Q: What does PBE give for cubic TiO2 (Fd-3m, cubic)?
A: The theoretical direct gap Eg,dir is 3.185 eV.
Measurements on TiO2 (anatase, I41/amd) find a smallest direct gap of 3.5 eV.

Q: What does PBE give for AlN (F-43m) (+2% uniaxial strain along [001], other dimensions held)?
A: The lowest ω_opt(Γ) (< 0 if imaginary) is 615.7 cm⁻¹, the mean clamped-ion dielectric constant is 4.661, the direction-averaged n(0) is 2.159 and the signed birefringence (nε − nω) is -0.002.
Experiment gives unstrained AlN (wurtzite, P63mc) a refractive index of 2.15 (300 K, infrared). Experiment gives unstrained AlN (zinc blende, F-43m) an electronic permittivity of 4.2.

Q: What does PBE give for rutile VO2 (P42/mnm)?
A: The mass density is 4.602 g cm⁻³, the mean nearest-neighbour (NN) spacing is 1.925 Å, the a is 4.588 Å, the lattice parameter c is 2.843 Å and the mean bond length between the V site and its 6 nearest neighbours is 1.932 Å.
In the lab, VO2 (P42/mnm) shows a density of 4.65 g/cm³ (tetragonal, theoretical density) and a = 4.53, c = 2.869 Å (rutile, tetragonal high-temperature phase).

Q: What does MACE-MPA-0 (machine-learned potential) give for hexagonal HfMoN2 (P-6m2, hexagonal)?
A: The ΔEf is -0.83 eV/atom.

Q: What does PET-OMat-S (machine-learned potential) give for L12 Pt3In (Pm-3m)?
A: The ΔEf is -0.37 eV/atom.

Task: estimate the PBE+U result for monoclinic CdCrF5 (C2/c, monoclinic).
Answer: ΔEf -2.80 eV/atom

Q: What does SCAN give for tetragonal Ga3AlAs4 (I-42m, tetragonal) (+3% strain applied along the [100] axis)?
A: The directionally averaged hole effective mass (harmonic mean) is 0.127 m0.

Q: What does r²SCAN give for In3Al2As5 (R3m) (+2% biaxial strain in the (0001) plane)?
A: The V/N is 26.9 Å³ per atom.

Q: What does PBE+U give for LiFe2IO6 (P-31m)?
A: The magnetization M is 0.00 μB per atom.

Task: estimate the rSCAN result for ScBN2 (P3m1) (remark: doubtful).
Answer: average electron effective mass 1.59 m0

Task: estimate the PBEsol result for NbMnSi (P-62m).
Answer: density of states N(E) averaged over approximately EF ± 0.2 eV 0.676 states/eV per atom, spin polarization near the Fermi level 40.62 % and largest atomic spin magnetic moment 0.681 Bohr magnetons

Q: What does HSE06@PBE give for monoclinic Ge2InSbTe5 (Cm, monoclinic) ((100) biaxial strain, ε∥ = +4.5%, ε⊥ = 0)?
A: The theoretical VBM–CBM gap is 0.48 eV.